Simulation summary

compound  system  theory  max. SiHBr2 restoring force [eV/Å]  SiHBr2 height relative to its initial position at maximum force [Å]  ejection angle from the surface normal as the SiHBr2 clears the surface [°]  in-plane COM kinetic energy of the outgoing SiHBr2 as it escapes the surface [eV]  rotational and vibrational kinetic energy of SiHBr2 on leaving the surface [eV]  substrate kinetic energy as SiHBr2 escapes from the surface [eV]
HBr/Si(100) at a coverage of 6.8 HBr per nm² (starting from the clean p(2×2) buckled-dimer surface)  recoil ejection of SiHBr2 from the surface, SiHBr2 group with 1 Si–Si back-bond and its Si at 1.29 Å below the outermost atom, launched as a whole with 3.642 eV along the outward normal, 1.18 nm² surface cell, T = 0 K, single trajectory  r²SCAN molecular dynamics  1.98  1.50  37  0.03  0.06  0.64